Simulation summary

MACE-MPA-0 (machine-learned potential) run on NiIrSi₂ [Pmn2₁, No. 31] finished: cell volume per atom = 13.4 Å^3/atom